Within r2SCAN+rVV10, the reaction GeH3* + H* → GeH2* + H2(g) (elimination from an adsorbed fragment; the group's H leaves with the other site's H) at two bonded surface atoms (Si-GeH3 and Si-H) on H-covered Si(110) surface, apart from the reacting sites (in-plane supercell area 1.25 nm²) (remark: not checked against measurements; may be too high, as the path was followed without spin; the path's product lies well above the lowest) is found to have an energy barrier of the reverse surface reaction, from adsorbed products of 0.11 eV.